Simulation summary

* A15 Nb₃Pt (Pm-3n, no. 223), (100) surface plane: DFT-r2SCAN workfunction 4.11 eV
* SrPd₂As₂ (I4/mmm, no. 139), (112) surface plane: DFT-r2SCAN workfunction 3.95 eV
* Pt2Zn (Pmma), (201) surface: DFT-r2SCAN workfunction 5.11 eV
* Rh₅CuIn₆ (P-3m1, no. 164), (01-14) surface plane: r²SCAN+rVV10 workfunction 4.69 eV
* LiNi₅Sn₃ (P6₃22, no. 182), (11-22) surface plane: DFT-r2SCAN workfunction 4.44 eV
* CsCl-type NiBe, (310) surface plane: DFT-r2SCAN workfunction 4.38 eV
* Sc7Pd39BeAlSn8 (Imm2), (010) surface: DFT-r2SCAN workfunction 4.68 eV
* Ta₂WC₃ (R-3m, no. 166), (01-15) surface plane: DFT-r2SCAN workfunction 3.80 eV
* ScAg₃Hg₂ (P2₁/m, no. 11), (20-1) surface plane: DFT-r2SCAN workfunction 4.30 eV
* ZrGa (Cmcm, no. 63), (101) surface plane: DFT-r2SCAN workfunction 4.44 eV
* W₂B (I4/mcm, no. 140), (101) surface plane: DFT-r2SCAN workfunction 4.38 eV
* Nb₆O (C2/m, no. 12), (101) surface plane: DFT-PBEsol workfunction 3.67 eV
* CaY₄Cu₄Zn (P4/m, no. 83), (100) surface plane: DFT-r2SCAN workfunction 2.86 eV
* La3BN3 (P4/mmm), (100) surface: DFT-PBEsol workfunction 2.55 eV
* Cu₇Au₅ (C2/m, no. 12), (40-1) surface plane: DFT-r2SCAN workfunction 4.95 eV
* LaTi₃NbN₅ (Pmmn, no. 59), (106) surface plane: DFT-r2SCAN workfunction 2.91 eV
* TiAl₇ (Fm-3m, no. 225), (110) surface plane: DFT-r2SCAN workfunction 4.05 eV
* LaThB₄C₂ (Pbam, no. 55), (001) surface plane: DFT-r2SCAN workfunction 2.59 eV
* YAlSiTe (P-3m1, no. 164), (0001) surface plane: r²SCAN+rVV10 workfunction 5.74 eV
* Pd₂In₃Sn (Pn-3m, no. 224), (111) surface plane: DFT-r2SCAN workfunction 4.18 eV
* AcO (P-3m1, no. 164), (01-13) surface plane: r²SCAN+rVV10 workfunction 2.69 eV
* LaNi₄Si (Cmmm, no. 65), (131) surface plane, spin-paired calculation: DFT-r2SCAN workfunction 3.69 eV
* Ti₂BN (P2₁/m, no. 11), (113) surface plane: DFT-r2SCAN workfunction 3.64 eV
* Sr3CuZn2Si3 (Cmcm), (312) surface: DFT (LDA) workfunction 3.59 eV